An O atom (bonded to 2 Ga and 1 Zn; 3.36 Å from the defect) at interstitial H (charge -1; as a hydroxyl; nearest metals Ga at 2.4 Å, Ga at 2.6 Å, Zn at 2.7 Å, Ga at 2.8 Å and Ga at 2.8 Å) in amorphous Ga-Zn oxide (Ga:Zn = 1:1) was studied in r²SCAN (remark: such values missed their lab check; a learned potential made the glass; metals trap two of the electrons), where its oxygen-17 quadrupolar coupling C_Q equals 4.98 MHz and its electric field gradient asymmetry parameter equals 0.40. The reaction PH3(g) → PH2* + H* (dissociative adsorption; PH2 goes to the In atom and H to the Sb atom) at two bonded surface atoms (bare In and bare Sb) on InSb(110) surface without adsorbates (1.80 nm² simulation cell) was studied in r2SCAN+rVV10, where its zero-point vibrational energy (ZPVE) correction to the barrier height, measured from the adsorbed state equals -0.12 eV, its ΔZPE of the transition state relative to the separated reactants equals -0.06 eV, its ZPE shift of the initial-state adsorption energy (before reaction) equals 0.06 eV and its ΔZPE of reaction (separated reactants → product) equals -0.01 eV. An In atom (bonded to 5 O; 3.67 Å from the defect) at an O vacancy holding two H (charge +2; as one H on metal and a hydroxyl; the missing O was bonded to 4 In; nearest metals In at 2.2 Å, In at 2.2 Å, In at 2.2 Å, In at 2.7 Å and In at 3.8 Å) in amorphous In-Ga-O with In:Ga = 3:1 was studied in HSE06 on r2SCAN geometries (remark: such values missed their lab check, which had only other elements; a learned potential made the glass), where its nuclear quadrupole interaction constant C_Q(¹¹⁵In) equals 242 MHz. Within r2SCAN+rVV10, an N atom (in C12H29N3Ta; bonded to 2 C and Ta; N-C 1.46 to 1.47 Å, N-Ta 2.02 Å) of the adsorbed product of the step O-H* + Ta(NtBu)(NEt2)3 → O-Ta(NtBu)(NEt2)2* + HNEt2 on hydroxylated monoclinic ZrO2(-111), with 4.5 bridging OH per nm² (coverage 0.75 per nm²) (remark: the product may have lower forms) is found to have a perpendicular height above the outermost heavy atom of the adsorbate-free substrate of 2.9 angstrom. The band of the rock of CH3 bonded to C (mixed with the wag of CH2 bonded to C and three Mo; C-C stretch of CH3 bonded to C; the higher in wavenumber of 2 such; one mode per cell) at the reacting site before the step Et* + H* → C2H6 (earlier: C2H6 dissociates at a bond to H) on adsorbate-free Mo(110) (slab model with a cell area of 1.1 nm²) was studied in GGA-PBEsol (remark: not checked against measurements), where its infrared intensity I_⊥ (per cell, field perpendicular to the surface plane) equals 0.1 km/mol. Within ωB97M-V/C-PCM//B3LYP-D4, the wet-etch step in which aqueous NH2O⁻ breaks the Si-O bond of the SiO2 cluster model Si(OSiH3)3-OH (with 3 extra explicit water molecules and 1 M etchant, via an associative route) (remark: this method missed its lab check) is found to have a Gibbs energy change ΔG for forming the prereaction complex from the separated reactants at 25 °C of -35.5 kJ/mol, a ΔG at 25 °C from the separated reactants to the first transition state (Si–O bond formation with hydrogen transfer) of 10.9 kJ/mol, a Gibbs energy of the addition intermediate at 25 °C measured from the isolated reactants of -13.3 kJ/mol, a ΔG‡(TS2) with respect to the separated reactants for Si–O bond scission at 25 °C of 51.7 kJ/mol and a ΔG of the product complex vs. separated reactants (25 °C) of 34.8 kJ/mol. Within DD-PBE0 on HSE06 geometries, iridium at the tin position (IrSn) in rutile stannic oxide (charge +2, spin 1/2, about D2h symmetry, nucleus: O with 1 Ir at 1.95 Å and 2 Sn at 2.11 to 2.16 Å, 1.95 Å from the atom with the most spin, mean of 4 alike) is found to have a ¹⁷O Fermi contact term of -10.8 MHz, an anisotropic ¹⁷O hyperfine coupling constant b (A∥ = a + 2b) of -18.6 MHz, an eQV_zz/h at the ¹⁷O nucleus of -5.02 MHz and a net unpaired spin inside the atomic Voronoi polyhedron of 0.109 electrons. A carbon-on-silicon antisite complexed with a carbon interstitial (C_Si–C_i) in 4H-silicon carbide (4H polytype, charge -1, spin 1/2, on the quasi-cubic site of Si, about Cs symmetry, nucleus: C with 4 Si at 1.86 to 1.89 Å, 4.29 Å from the atom with the most spin, mean of 2 alike) was studied in r2SCAN on HSE06 geometries, where its net unpaired spin inside the atomic Voronoi polyhedron equals 0.010 electrons. Within rev-vdW-DF2, an interstitial F atom in the subsurface layers of the Si/Ti-terminated Ti5Si3(0001) slab (fluorine overlayer of 10.4 atoms/nm² (5 per cell), most loosely bound atom at its most stable interstitial site 2.15–4.3 Å deep, others left adsorbed) is found to have a greatest distance moved by a host atom under the combined influence of the cell's F atoms of 0.48 angstrom and a substrate deformation energy per supercell caused by all its F atoms of 1.71 eV. Within RPBE, Si at the Ir(111)/TaN(0001) coincidence interface with N-terminated WC-type TaN (1.02 nm² of interface per solute atom, surface cell ratio 16:13, relative rotation 13.9°, residual TaN strain 2.7% / 2.7%) (remark: the same calculation in r2SCAN missed its lab check; an idealized interface, with no sites tried inside the TaN; the fracture surfaces are metastable) is found to have a Rice-Wang strengthening energy per solute atom (positive = strengthening, negative = embrittling), solute remaining on the Ir surface of 0.16 eV. Within r²SCAN, H_i defect in amorphous In-Hf-Zn oxide, cation ratio In:Hf:Zn = 3:1:2 (-1 charge state, Hf–OH–In hydroxyl, d(Hf–O) = 2.22 Å, d(In–O) = 2.24 Å, d(H···O) = 2.29 Å to the next O) (remark: a learned potential made the glass; this method's wavenumbers just missed their lab check) is found to have an ω(O-H), harmonic stretch of 3675 1/cm, an interatomic distance of the O–H bond of 0.970 angstrom and a Bader net charge on hydrogen of 0.58 e. free-standing monolayer h-BN with a 16-atom hole (four rings, fused as in pyrene) whose 10 rim atoms each carry one H (in a periodic sheet of 122 atoms) was studied in r2SCAN+rVV10, where its net spin moment equals 0.00 μB, its radius of the widest straight channel through the sheet (to the nuclei) equals 2.97 Å, its out-of-plane buckling equals 0.24 Å and its largest displacement of an atom as the defect relaxes equals 0.46 Å. Within HSE, Os on Hf's site in monoclinic HfO2 (P21/c) (charge +3, spin 1/2, about C1 symmetry, nucleus: O with 1 Os at 2.16 Å, 3 Hf at 2.19 to 2.29 Å and 1 O at 2.47 Å, 2.16 Å from the atom with the most spin) is found to have a ¹⁷O Fermi contact term of -2.13 MHz, an anisotropic ¹⁷O hyperfine coupling constant b (A∥ = a + 2b) of -3.64 MHz, an eQV_zz/h at the ¹⁷O nucleus of -5.17 MHz, an asymmetry parameter η of 0.13, a net unpaired spin inside the atomic Voronoi polyhedron of 0.017 electrons and a site-projected net spin of p character (PAW sphere) of 0.010 electrons. Within RPBE//rev-vdW-DF2, the reaction Pt(MeCp)(CH3)3(g) + 9 H2O(g) → Pt(s) + 9 CO(g) + 17 H2(g) (remark: this method missed its lab check, putting depositions too far uphill) is found to have a reaction energy (electronic) of 13.73 eV, a Gibbs reaction energy at 200 °C, all gases at 1 bar each of 0.52 eV, a Gibbs reaction energy at 300 °C, all gases at 1 bar each of -1.49 eV and a Gibbs reaction energy at 400 °C, all gases at 1 bar each of -3.54 eV. Within r²SCAN, interstitial H (charge +1) in a-InGaZnO (In:Ga:Zn = 3:1:1) (remark: not checked against measurements; a learned potential made the glass; with the core hole its sign may differ; some sites aren't minima in HSE06; some sites include a lasting rearrangement of the glass) is found to have a site-to-site 1σ variation in the initial-state O 1s CLS for 32 sites, each an average over O within 4 Å of the defect other than hydroxyl O, relative to the same atoms without the defect of 0.07 eV. GaN(0001) with 0.75 ML F (relative to top-layer Ga) and 1.0 HF nm⁻² adsorbed (in-plane supercell area: 1.05 nm2) was studied in r2SCAN+rVV10 (remark: the polar slab has an unscreened field), where its vacuum potential energy step change from the unmodified surface, relative to the deep-slab potential equals -0.64 eV.